DyRh₃Si₂ in #191; r²SCAN with spin–orbit coupling (remark: The undoped crystal's own electrons and holes change the coefficient by 10 μV/K or more up to 10²¹ per cm³ at 300 K, up to 10²¹ at 600 K and up to 10²¹ at 900 K, and the second set's often at heavier doping and lower temperature too. Those values, of which some even have their sign reversed, hang on the overlap, and on giving electrons and holes the same relaxation time); undoped Seebeck coefficient (300 K) -3 μV/K; undoped Seebeck coefficient (600 K) -5 μV/K; undoped Seebeck coefficient (900 K) -6 μV/K
Ga₂O₄Sn in #40, holes; HSE06 with spin–orbit coupling; Seebeck coefficient at 600 K (doping 1e+18 per cm³) 783 μV/K; Seebeck coefficient at 600 K (doping 1e+19 per cm³) 585 μV/K; Seebeck coefficient at 600 K (doping 1e+20 per cm³) 386 μV/K; Seebeck coefficient at 600 K (doping 1e+21 per cm³) 189 μV/K
ZnRh2O4 in Fd-3m; r²SCAN with spin–orbit coupling (remark: The undoped crystal's own electrons and holes change the coefficient by 10 μV/K or more up to 10¹⁸ per cm³ at 900 K, and the second set's often at heavier doping and lower temperature too. Those values hang on the gap, and on giving electrons and holes the same relaxation time. r2SCAN usually makes a gap too narrow. HSE06 gives these bands a gap of 2.92 eV); undoped Seebeck coefficient with scattering by density of states (900 K) -790 μV/K
BaCu₂GeS₄ in #152, electrons; HSE06 with spin–orbit coupling; Seebeck coefficient at 300 K (doping 1e+18 per cm³) -487 μV/K; Seebeck coefficient at 300 K (doping 1e+19 per cm³) -296 μV/K; Seebeck coefficient at 300 K (doping 1e+20 per cm³) -131 μV/K; Seebeck coefficient at 300 K (doping 1e+21 per cm³) -35 μV/K
Ca2Ga2SiO6(OH)2 in I-42m; DFT-r2SCAN; largest shear thickness coupling k2 1.4 %; largest clamped film e31f 0.22 C/m²; largest harvesting figure 0.75 GPa
BaIn2Te2S2 in Cccm, at 600 K; r²SCAN+rVV10; frequency below which heat is carried in 100 nm grains (50%) 35 cm-1; frequency below which heat is carried in 100 nm grains (90%) 110 cm-1
Nb5Si3 in I4/mcm; DFT-r2SCAN; nearest neighbours (Si–Si) 2.40 Å; nearest neighbours (Nb–Si) 2.59 Å
Gd(OH)2Cl in P21/m; DFT-r2SCAN; energy above hull 0.0 meV/atom; cohesive energy 4.88 eV/atom; density 5.19 g/cm³
Mg2ZnSeS2 in Cmc21; DFT-r2SCAN (remark: signs depend on the cell's orientation); Pockels coefficient (r42) 0.38 pm/V; Pockels coefficient (r23) 0.20 pm/V; Pockels coefficient (r51) 0.19 pm/V; Pockels coefficient (r33) -0.15 pm/V; Pockels coefficient (r13) 0.07 pm/V
AgCuGeHgS₄ in #82; HSE06 with spin–orbit coupling; undoped carriers of each sign (600 K) 1.2e+15 per cm³; undoped carriers of each sign (900 K) 7.3e+16 per cm³
BiS2 in C2/m; r²SCAN+rVV10 and r²SCAN; strongest infrared line 75 cm-1; strongest infrared line's intensity 671 km/mol; total infrared intensity 1807 km/mol; highest polar longitudinal frequency 299 cm-1
Hf₃O₈Ti in #2, T = 600 K; DFT-r2SCAN; lattice thermal conductivity 2.7 W/(m K); isotopically pure lattice thermal conductivity 2.7 W/(m K); lattice thermal conductivity in 100 nm grains 2.5 W/(m K); lattice thermal diffusivity 0.79 mm²/s; isochoric heat capacity 3.43 MJ/(m³ K); heat capacity weighted anharmonic linewidth percent of frequency 5.1